DFT results

At the PBEsol level, a single Mg adatom at a close-packed step of V(110) shows a first-neighbour V distance at the step foot of 2.76 Å, an atoms-in-molecules (Bader) charge at the step foot of 1.05 e and an absolute value of the Hirshfeld magnetic moment at the step's foot of 0.00 Bohr magnetons.